We ran GGA-PBEsol on Sr3In2O5Se (P4/mmm, #123) (remark: without LO-TO splitting) and found that its highest phonon wavenumber at q = 0 (without LO–TO splitting) is 685 cm-1.

When Pb3HgS2Te2 (P3m1, #156) is calculated with HSE, the computed band gap is 0.69 eV.

When Ti2NbGa (Fm-3m, #225) is calculated with PET-OMat-S (machine-learned potential), the longitudinal sound speed in the polycrystalline material is 5.302 km s⁻¹, the polycrystalline transverse sound velocity is 2.522 km s⁻¹ and the Debye temperature from elastic wave velocities is 330.9 K.

We ran r2SCAN+SOC on Hf3Zr3AuSn (R3, #146) (remark: doubtful: it includes the strain energy of another functional's geometry) and found that its heat of formation is -0.36 eV per atom.

We ran r²SCAN on AgBiF4 (I41/amd, #141) (+2.4% isotropic strain within the (001) plane) and found that its mean atomic volume is 15.5 Å³/atom.

When LaZnAs (P63/mmc, #194) is calculated with HSE, the heat of formation is -0.97 eV per atom.

We ran DFT-LDA on IrCo2Ga3 (P4/mmm, #123) and found that its DOS near E_F (about ±0.4 eV) is 0.527 states/eV per atom, its spin polarization near the Fermi level is 3.03 % and its maximum site-projected spin moment is 0.131 Bohr magnetons.

When MgInBr2Cl (P4/mmm, #123) (uniaxial strain ∥ [110]: +3%, transverse dimensions constant) is calculated with r²SCAN, the computed lowest direct band-gap energy E_dir is 3.137 eV.

When Ta3Te4 (P63/m, #176) is calculated with vdW-DF3-opt2, the computed band gap is 0.00 eV.

We ran HSE on NbRhPtZn (I-4m2, #119) and found that its DOS near E_F (about ±0.2 eV) is 0.186 states/eV per atom and its average electron speed at the Fermi level is 3.708 10⁵ m/s.

We ran MACE-MPA-0 (machine-learned potential) on Ag2Fe2SeTe3 (C2) (remark: not the ground state) and found that its heat of formation is 0.02 eV per atom.

We ran BLYP on RhNiCuAl3 (Amm2, #38) (remark: doubtful: it includes the strain energy of another functional's geometry) and found that its heat of formation is -0.48 eV per atom.